PBEsol ΔSCF on r2SCAN+rVV10 geometries gives a surface Zr atom (bonded to 6 O, and to Cl of the adsorbate; 1.3 Å below the adsorbate-free surface's top heavy atom; one of 2 alike) beside intact adsorbed MoOCl4 on bare m-ZrO₂(1̄11) surface (coverage 0.75 per nm²) (remark: its lab check passed, but had no case like this; partly dissociated, with a bond stretched by over 18%; its calibration, in a metal, may not carry over; less sure for a transition metal in a compound) a Zr 3d5/2 BE (vs. E_vac of the adsorbate-free surface, one-point calibration to experiment) of 186.41 eV.